Computed values

Calculations on the point defect S$_{N}$ in beta-Si$_{3}$N$_{4}$ (q = +1, C3h) with r2SCAN meta-GGA yield a mean distance from S to 3 Si neighbours (for the defect's S) of 2.096 Å and a net spin moment of 0 μB.